DFT results

fluorine substituting for oxygen in amorphous indium gallium zinc oxide (In:Ga:Zn = 1:3:6), at an O site originally bonded to Ga at 1.79 Å, Zn at 1.90 Å, Zn at 2.00 Å / HISS (remark: a learned potential made the glass; not checked against measurements; one site in one model; may include the glass's own relaxation; a lower form of another sort isn't counted) / Fermi level, counted upwards from the conduction band minimum, at which the ion takes two electrons and parts into a neutral O vacancy and a distant ion (charge +1) -0.22 eV
F_O in amorphous In-Zn oxide (In:Zn = 5:1), at an O site originally bonded to Zn at 1.90 Å, In at 2.09 Å, In at 2.22 Å / HSE (remark: a learned potential made the glass; not checked against measurements; one site in one model) / Fermi level, counted upwards from the conduction band minimum, at which the ion takes two electrons and parts into a neutral O vacancy and a distant ion (charge +1) 1.82 eV
Cl_O defect in amorphous InGaZnO4, at an O site originally bonded to Zn at 1.96 Å, In at 2.03 Å, In at 2.08 Å / HSE (remark: a learned potential made the glass; not checked against measurements; one site in one model) / Fermi level, counted upwards from the conduction band minimum, at which the ion takes two electrons and parts into a neutral O vacancy and a distant ion (charge +1) 0.16 eV
F_O in amorphous In-Ga oxide (In:Ga = 1:5), at an O site originally bonded to Ga at 1.83 Å, Ga at 1.95 Å, Ga at 1.95 Å / DD-PBE0 (remark: a learned potential made the glass; not checked against measurements; one site in one model) / Fermi level, counted upwards from the conduction band minimum, at which the ion takes two electrons and parts into a neutral O vacancy and a distant ion (charge +1) 0.31 eV